With DFT (r2SCAN), we obtain for PbHfO3 in R-3c, no. 167 a density of 10.35 g/cc, a ΔE vs. competing phases of 30 meV atom⁻¹ and a cohesive energy (E_coh) of 6.29 eV atom⁻¹.
With DFT (r2SCAN), we obtain for TiTaC2 in I4_1/amd, no. 141 a ΔE_f of -0.91 eV atom⁻¹.
Calculations on CuV3O9 in C2/c with DFT (r2SCAN) yield a bulk modulus B of 34 GPa.
With hybrid DFT (HSE06), we obtain for SrOsSi in P4/nmm, no. 129 a theoretical E_g of 0.00 eV.
Calculations on cation-ordered rock-salt Li3NbO4 with hybrid DFT (HSE06) yield a theoretical E_g of 5.52 eV.
Calculations on the (102) surface plane of Ca6HfO8 in Fmmm, no. 69 with DFT (r2SCAN) yield a γ_surf of 0.76 J/m².
With hybrid DFT (HSE06), we obtain for Bi2Sb4O13 in C2/c, no. 15 a theoretical smallest direct gap of 1.85 eV and a theoretical fundamental gap including spin–orbit effects of 1.90 eV.
Calculations on MoFe6As4 in I4mm with DFT (r2SCAN) yield a volume of 17.5 Å^3/atom.
With r2SCAN+rVV10, we obtain for SnS in Pca2_1, no. 29 a density of 4.63 g/cc, a ΔE vs. competing phases of 51 meV atom⁻¹ and a cohesive energy (E_coh) of 3.74 eV atom⁻¹. In experiments on SnS (Pnma), the cohesive energy is 682 kJ/mol (heats of formation). In experiments on SnS (orthorhombic, Pnma), the density is 5.22 g/cm³ (298 K).
With r2SCAN+rVV10, we obtain for KBi2 in P2_1/m, no. 11 a weighted surface energy of the Wulff shape of 0.31 J/m², a surface area fraction of the dominant form on the equilibrium crystal shape of 29 %, a flatness of the Wulff construction of 1.41, a particle elongation (Gibbs–Wulff construction) of 1.01, a Wadell sphericity of the Wulff polyhedron of 0.90 and an E_f of a 5 nm nanoparticle of -0.190 eV atom⁻¹.
With DFT (r2SCAN), we obtain for the (100) surface of PbSi17O36 in I-4 (remark: perhaps lowered by a distortion) a γ_surf of 1.86 J/m².
With r2SCAN+U, we obtain for the (11-20) surface plane of NiTiO3 in R3c, no. 161 a γ_surf of 1.56 J/m².